Q: What does DFT (r2SCAN) give for cleavage along the (11-20) plane of LiTaO3 (lithium tantalate) (#161) (LiNbO3 structure type, corrugated cleavage plane, 0.72 Å interlock, both surfaces O-terminated) (remark: on a k-mesh that may miss the band edges)?
A: The calculated band gap (rigidly separated, far apart) is 2.14 eV.

Q: What does HSE06 on r2SCAN geometries give for ordered N-for-P substitution (1 per 8 P sites) in InP (indium phosphide) (#216) (In8P7N (F-43m), uncharged cell, stretched in the [111] direction with all other strains free to relax) (remark: on a coarse k-mesh that may miss the band edges)?
A: The band gap (from the highest filled to the lowest empty level, so zero if the guest adds carriers, at r2SCAN's highest stress) is 0.00 eV.

Task: estimate the r2SCAN+rVV10 result for cleavage on the (0001) plane of HfSe2 (P-3m1) (1T polytype, cut between atomic planes 3.10 Å apart, with Se outermost on both sides) (remark: on a k-mesh that may miss the band edges).
Answer: calculated band gap (at a rigid opening of 0.15 Å) 0.78 eV, calculated band gap (at a rigid opening of 0.3 Å) 0.79 eV, calculated band gap (at a rigid opening of 0.45 Å) 0.79 eV, calculated band gap (at a rigid opening of 0.6 Å) 0.80 eV, calculated band gap (at a rigid opening of 0.64 Å) 0.80 eV and calculated band gap (at a rigid opening of 0.8 Å) 0.80 eV

Q: What does DFT (r2SCAN) give for cleavage along the (10-10) plane of LiNbO3 (lithium niobate) (#161) (LiNbO3-type structure, a corrugated cut whose sides interlock by 0.24 Å, with O outermost on one side and Li and O on the other) (remark: on a k-mesh that may miss the band edges)?
A: The calculated band gap (at a rigid opening of 0.15 Å) is 3.82 eV, the calculated band gap (at a rigid opening of 0.3 Å) is 3.33 eV, the calculated band gap (at a rigid opening of 0.45 Å) is 2.81 eV, the calculated band gap (at a rigid opening of 0.55 Å) is 2.48 eV, the calculated band gap (at a rigid opening of 0.6 Å) is 2.32 eV and the calculated band gap (at a rigid opening of 0.8 Å) is 1.75 eV.

Task: estimate the DFT (r2SCAN) result for AlSb (aluminum antimonide) (#216) (remark: on a k-mesh that may miss the band edges).
Answer: calculated band gap 1.50 eV
Experimentally, AlSb (F-43m) has a band gap of 1.63 eV (300 K).

Q: What does HSE06 on r2SCAN geometries give for ScN (Fm-3m) (in tension along [110], other stresses relaxed) (remark: past the first instability in r2SCAN; on a coarse k-mesh that may miss the band edges)?
A: The band gap (at r2SCAN's highest stress) is 0.16 eV.

Q: What does HSE06 on r2SCAN geometries give for Si (silicon) (#194) (hexagonal-diamond structure, in tension along [0001], other stresses relaxed) (remark: on a coarse k-mesh that may miss the band edges)?
A: The band gap (at r2SCAN's highest stress) is 0.00 eV.

Q: What does DFT (r2SCAN) give for cleavage along the (110) plane of PbSe (lead selenide) (#225) (cleaved between atomic layers 2.18 Å apart, each surface terminated by both Pb and Se) (remark: on a k-mesh that may miss the band edges)?
A: The calculated band gap (at a rigid opening of 0.15 Å) is 0.66 eV, the calculated band gap (at a rigid opening of 0.3 Å) is 0.65 eV, the calculated band gap (at a rigid opening of 0.45 Å) is 0.64 eV, the calculated band gap (at a rigid opening of 0.6 Å) is 0.63 eV, the calculated band gap (at a rigid opening of 0.65 Å) is 0.63 eV and the calculated band gap (at a rigid opening of 0.8 Å) is 0.63 eV.

Q: What does DFT (r2SCAN) give for ordered C-for-Ge substitution (1 per 16 Ge sites) in Ge (germanium) (#227) (Ge15C (F-43m), uncharged cell, stretched in the [111] direction with all other strains free to relax) (remark: on a k-mesh that may miss the band edges)?
A: The calculated band gap (from the highest filled to the lowest empty level, so zero if the guest adds carriers, at 0% tensile strain) is 0.00 eV, the calculated band gap (from the highest filled to the lowest empty level, so zero if the guest adds carriers, at 1% tensile strain) is 0.00 eV, the calculated band gap (from the highest filled to the lowest empty level, so zero if the guest adds carriers, at 2.5% tensile strain) is 0.00 eV, the calculated band gap (from the highest filled to the lowest empty level, so zero if the guest adds carriers, at 5% tensile strain) is 0.00 eV, the calculated band gap (from the highest filled to the lowest empty level, so zero if the guest adds carriers, at 7.5% tensile strain) is 0.00 eV and the calculated band gap (from the highest filled to the lowest empty level, so zero if the guest adds carriers, at 10% tensile strain) is 0.00 eV.

Task: estimate the DFT (r2SCAN) result for cleavage along the (100) plane of CaO (calcium oxide) (#225) (cleaved between atomic layers 2.40 Å apart, each surface terminated by both Ca and O) (remark: on a k-mesh that may miss the band edges).
Answer: calculated band gap (at a rigid opening of 1.4 Å) 3.79 eV, calculated band gap (at a rigid opening of 1.9 Å) 3.39 eV, calculated band gap (at a rigid opening of 2.6 Å) 3.11 eV and calculated band gap (at a rigid opening of 3.6 Å) 3.04 eV